DFT results

At the r2SCAN meta-GGA level, W substituting for Mo at the coincidence interface of tetragonal MoSi2(110) with Ti-terminated TiN(111) (most stable site, one solute atom per 0.71 nm², matched at 4:9 surface cells, rotated by 0.1°, TiN strained by 0.9% and 0.6%) (remark: an idealized interface, with no sites tried inside the TiN) shows a smallest W-Si spacing around the W solute of 2.57 Å, a smallest W-Ti spacing around the W solute of 2.80 Å, a smallest W-Mo spacing around the W solute of 3.18 Å, a Bader charge of solute W of -0.38 e, a Hirshfeld magnetic moment on the W solute atom of 0.00 Bohr magnetons and a Voronoi polyhedral volume of the W solute atom of 14.1 Å3.